the aqueous cleavage of the Ge-Si bond of GeH2(SiH3)-SiH3 (a cluster model of SiGe) by HF2⁻ (3 further explicit waters, etchant at 1 mol/L, direct path with no adduct) was studied in DLPNO-CCSD(T)/CBS//B3LYP-D4 plus ωB97M-V/SMD solvation (remark: this method missed its lab check; the change with temperature is unreliable; ωB97M-V's barriers for Ge and SiGe are far above those from measured etch rates), where its log10 of the Eyring rate per bond in s⁻¹ (80 °C, 1 mol/L of etchant) equals -14.8.
Within r2SCAN-D4/SMD//B3LYP-D4, the aqueous cleavage of the Si-Si bond of SiH3-SiH3 (a cluster model of silicon) by HF2⁻ with NH4⁺ (associative mechanism, 3 additional explicit waters, preformed etchant complex at 1 mol/L) (remark: this method missed its lab check; the change with temperature is unreliable) is found to have a log10 of the Eyring rate per bond in s⁻¹ (80 °C, 1 mol/L of preassociated etchant) of -3.7.
the aqueous cleavage of the Si-Si bond of Si(OH)3-SiH3 (a cluster model of silicon) by OH⁻ (3 further explicit waters, etchant at 1 mol/L, associative path) was studied in DLPNO-CCSD(T)/CBS//B3LYP-D4 plus ωB97M-V/SMD solvation (remark: this method missed its lab check; the change with temperature is unreliable), where its log10 of the Eyring rate per bond in s⁻¹ (80 °C, 1 mol/L of etchant) equals 5.1.
hydrolytic scission, facilitated by aqueous H₃PO₄, of the silicon–nitrogen bond in SiH(NH₂)₂-NHSiH₃ (a cluster representing hydrogen-rich nitride or polysilazane) (3 additional explicit water molecules, 1 M etchant, associative mechanism) was studied in r2SCAN-D4/SMD//B3LYP-D4 (remark: this method missed its lab check; the change with temperature is unreliable; probably overstates the barrier, as another protonated group would leave first; ωB97M-V's Si-N barriers are far below those from measured etch rates), where its log10 of the Eyring rate per bond in s⁻¹ (80 °C, 1 mol/L of etchant) equals 4.0 and its log10 of the Eyring rate per bond in s⁻¹ (160 °C, 1 mol/L of etchant) equals 5.6.
aq. HO₂⁻ oxidation of Ge(SiH₃)₃-SiH₃ (Ge-Si bond, cluster model for SiGe) (multistep oxidation in 1 M etchant with 3 extra explicit solvent waters) was studied in ωB97M-V/C-PCM//B3LYP-D4 (remark: this method missed its lab check; the change with temperature is unreliable; the vibrations don't confirm a saddle; a lower path may exist; ωB97M-V's barriers for Ge and SiGe are far above those from measured etch rates), where its log10 of the Eyring rate per bond in s⁻¹ (80 °C, 1 mol/L of etchant) equals 6.6.
Within PBE0-D3(BJ)/SMD//B3LYP-D4, the aqueous cleavage of the In-As bond of InCl2(H2O)-AsH2 (a cluster model of InAs) by HCl (3 further explicit waters, etchant at 1 mol/L, its parts already together, a path on which the metal first binds the new group) (remark: this method missed its lab check; the change with temperature is unreliable; the metal has fewer neighbors than in many solids, so may react far more easily than its film; the metal may hold too few waters; ωB97M-V's barriers on metals are below measured ones) is found to have a log10 of the Eyring rate per bond in s⁻¹ (80 °C, 1 mol/L of preassociated etchant) of 5.9.
H₃PO₄-mediated Si–O bond scission in aqueous Si(OH)₃-OZr(OH)₃ (a molecular model of zirconium silicate) (3 additional explicit water molecules, 1 M etchant, associative mechanism) was studied in LC-ωPBE-D3(BJ)/SMD//B3LYP-D4 (remark: this method missed its lab check; the change with temperature is unreliable; the metal has fewer neighbors than in many solids, so may react far more easily than its film; the metal may hold too few waters; forms with a further bridge, which can be much lower, were left out), where its log10 of the Eyring rate per bond in s⁻¹ (80 °C, 1 mol/L of etchant) equals 2.4 and its log10 of the Eyring rate per bond in s⁻¹ (160 °C, 1 mol/L of etchant) equals 4.3.
Within ωB97M-V/C-PCM//B3LYP-D4, the aqueous cleavage of the Ga-O bond of Ga(OH)2(H2O)-OSn(OH)3 (a cluster model of an oxide of In, Ga, Zn or Sn, such as IGZO or ITO) by H2O2 (keeping its O-O bond) (3 further explicit waters, etchant at 1 mol/L, a path on which the metal first binds the new group) (remark: this method missed its lab check; the change with temperature is unreliable; the metal has fewer neighbors than in many solids, so may react far more easily than its film; the metal may hold too few waters; ωB97M-V's barriers on metals are below measured ones; forms with a further bridge, which can be much lower, were left out) is found to have a log10 of the Eyring rate per bond in s⁻¹ (80 °C, 1 mol/L of etchant) of 2.9.
the wet-etch step in which HCl in water breaks the Ge-O bond of Ge(OH)₂F-OSiH₃ (cluster model of the oxide formed on SiGe) (associative mechanism, 3 additional explicit waters, preformed etchant complex at 1 mol/L) was studied in PBE0-D3(BJ)/SMD//B3LYP-D4 (remark: this method missed its lab check; the change with temperature is unreliable), where its log10 of the Eyring rate per bond in s⁻¹ (80 °C, 1 mol/L of preassociated etchant) equals 6.7.
Within PBE0-D3(BJ)/SMD//B3LYP-D4, aqueous-phase silicon–oxygen bond scission by OH⁻ in silicon oxynitride modeled as the Si(NH₂)₃-OSiH₃ cluster (3 additional explicit water molecules, 1 M etchant, associative mechanism) (remark: this method missed its lab check; the change with temperature is unreliable) is found to have a log10 of the Eyring rate per bond in s⁻¹ (80 °C, 1 mol/L of etchant) of 1.2.
the aqueous cleavage of the Si-N bond of Si(NH2)3-NHSiH3 (a cluster model of silicon nitride) by HF2⁻ (3 further explicit waters, etchant at 1 mol/L, associative path) was studied in DLPNO-CCSD(T)/CBS//B3LYP-D4 plus ωB97M-V/SMD solvation (remark: this method missed its lab check; the change with temperature is unreliable; probably overstates the barrier, as another protonated group would leave first; ωB97M-V's Si-N barriers are far below those from measured etch rates), where its log10 of the Eyring rate per bond in s⁻¹ (80 °C, 1 mol/L of etchant) equals 2.7.
F⁻-induced scission of the Ge-H bond of GeH(GeH₃)₂-H (a Ge model cluster) in water (with 6 extra water molecules treated explicitly, 1 mol L⁻¹ etchant, direct pathway involving no adduct) was studied in LC-ωPBE-D3(BJ)/SMD//B3LYP-D4 (remark: this method missed its lab check; the change with temperature is unreliable; ωB97M-V's barriers for Ge and SiGe are far above those from measured etch rates), where its log10 of the Eyring rate per bond in s⁻¹ (80 °C, 1 mol/L of etchant) equals -12.8.
Within LC-ωPBE-D3(BJ)/SMD//B3LYP-D4, Si–N bond cleavage in the silicon nitride cluster model Si(NH₂)₃-NHSiH₃ by HF with acetic acid in aqueous solution (associative mechanism, 3 additional explicit waters, preformed etchant complex at 1 mol/L) (remark: this method missed its lab check; the change with temperature is unreliable; probably overstates the barrier, as another protonated group would leave first; ωB97M-V's Si-N barriers are far below those from measured etch rates) is found to have a log10 of the Eyring rate per bond in s⁻¹ (80 °C, 1 mol/L of preassociated etchant) of 7.6.
Within LC-ωPBE-D3(BJ)/SMD//B3LYP-D4, the aqueous Si(OH)₃-OSiH₃ + OH⁻ reaction (Si–O cleavage, SiO₂ cluster model) (no further explicit waters, etchant at 1 mol/L, associative path) (remark: this method missed its lab check; the change with temperature is unreliable; with so few waters the separated reactants lie too high, so the etchant seems too reactive) is found to have a log10 of the Eyring rate per bond in s⁻¹ (80 °C, 1 mol/L of etchant) of 4.1.
the aqueous cleavage of the Si-Ge bond of SiH2(OH)-GeH3 (a cluster model of SiGe) by HF2⁻ (3 further explicit waters, etchant at 1 mol/L, associative path) was studied in PBE0-D3(BJ)/SMD//B3LYP-D4 (remark: this method missed its lab check; the change with temperature is unreliable; ωB97M-V's barriers for Ge and SiGe are far above those from measured etch rates), where its log10 of the Eyring rate per bond in s⁻¹ (80 °C, 1 mol/L of etchant) equals 3.8.
Within LC-ωPBE-D3(BJ)/SMD//B3LYP-D4, the aqueous-phase hydrolysis of the Si-N linkage by H₃O⁺ in the Si(NH₂)₃-NHCH₃ cluster representing SiCN (3 additional explicit water molecules, 1 M etchant, associative mechanism) (remark: this method missed its lab check; the change with temperature is unreliable; probably overstates the barrier, as another protonated group would leave first; ωB97M-V's Si-N barriers are far below those from measured etch rates) is found to have a log10 of the Eyring rate per bond in s⁻¹ (80 °C, 1 mol/L of etchant) of 6.2 and a log10 of the Eyring rate per bond in s⁻¹ (160 °C, 1 mol/L of etchant) of 7.6.
Within ωB97M-V/C-PCM//B3LYP-D4, the Si–N scission reaction between F⁻ and a water-solvated silicon nitride cluster (Si(NHSiH₃)F₂-NHSiH₃) (3 additional explicit water molecules, 1 M etchant, associative mechanism) (remark: this method missed its lab check; the change with temperature is unreliable; ωB97M-V's Si-N barriers are far below those from measured etch rates) is found to have a log10 of the Eyring rate per bond in s⁻¹ (80 °C, 1 mol/L of etchant) of 3.8.
Within LC-ωPBE-D3(BJ)/SMD//B3LYP-D4, the breaking of the silicon–germanium bond of Si(OSiH₃)(GeH₃)₂-GeH₃, a cluster mimicking SiGe covered by its native oxide, by the OH⁻ ion in water (3 additional explicit water molecules, 1 M etchant, associative mechanism) (remark: this method missed its lab check; the change with temperature is unreliable; rough, as its top isn't a saddle; ωB97M-V's barriers for Ge and SiGe are far above those from measured etch rates) is found to have a log10 of the Eyring rate per bond in s⁻¹ (80 °C, 1 mol/L of etchant) of 5.6.
the NH₃-facilitated splitting of the Si–N linkage of Si(NHSiH₃)₂(OH)-NHSiH₃ (a molecular model of silicon nitride) by water in aqueous media (3 additional explicit water molecules, 1 M etchant, associative mechanism) was studied in PBE0-D3(BJ)/SMD//B3LYP-D4 (remark: this method missed its lab check; the change with temperature is unreliable; ωB97M-V's Si-N barriers are far below those from measured etch rates), where its log10 of the Eyring rate per bond in s⁻¹ (80 °C, 1 mol/L of etchant) equals 1.2.
the splitting of the silicon model compound Si(OH)F₂-SiH₃ at the Si-Si bond by the HF₂⁻ anion in water (3 additional explicit water molecules, 1 M etchant, associative mechanism) was studied in PBE0-D3(BJ)/SMD//B3LYP-D4 (remark: this method missed its lab check; the change with temperature is unreliable), where its log10 of the Eyring rate per bond in s⁻¹ (80 °C, 1 mol/L of etchant) equals 2.2.
the aqueous cleavage of the Si-O bond of Si(OH)3-OSiH3 (a cluster model of SiO2) by water (helped by H3PO4) (3 further explicit waters, etchant at 1 mol/L, associative path) was studied in PBE0-D3(BJ)/SMD//B3LYP-D4 (remark: this method missed its lab check; the change with temperature is unreliable), where its log10 of the Eyring rate per bond in s⁻¹ (80 °C, 1 mol/L of etchant) equals -0.8 and its log10 of the Eyring rate per bond in s⁻¹ (160 °C, 1 mol/L of etchant) equals -0.4.
the oxidation reaction between H₂O₂(aq) and the germanium-silicon bond of Ge(OSiH₃)₃-SiH₃ (cluster representation of SiGe with its native oxide on top) (multistep oxidation in 1 M etchant with 3 extra explicit solvent waters) was studied in LC-ωPBE-D3(BJ)/SMD//B3LYP-D4 (remark: this method missed its lab check; the change with temperature is unreliable; ωB97M-V's barriers for Ge and SiGe are far above those from measured etch rates), where its log10 of the Eyring rate per bond in s⁻¹ (80 °C, 1 mol/L of etchant) equals -3.4.
the aqueous cleavage of the Si-Si bond of SiH3-SiH3 (a cluster model of silicon) by OH⁻ (3 further explicit waters, etchant at 1 mol/L, associative path) was studied in DLPNO-CCSD(T)/CBS//B3LYP-D4 plus ωB97M-V/SMD solvation (remark: this method missed its lab check; the change with temperature is unreliable), where its log10 of the Eyring rate per bond in s⁻¹ (80 °C, 1 mol/L of etchant) equals 3.1.
the aqueous oxidation of the Si-Ge bond of Si(GeH3)(OH)2-GeH3 (a cluster model of SiGe) by H2SO5 (3 further explicit waters, etchant at 1 mol/L, its parts already together, one-step oxidation) was studied in ωB97M-V/C-PCM//B3LYP-D4 (remark: this method missed its lab check; the change with temperature is unreliable; a structure keeps a stray imaginary mode; ωB97M-V's barriers for Ge and SiGe are far above those from measured etch rates), where its log10 of the Eyring rate per bond in s⁻¹ (80 °C, 1 mol/L of preassociated etchant) equals -4.5 and its log10 of the Eyring rate per bond in s⁻¹ (130 °C, 1 mol/L of preassociated etchant) equals -3.6.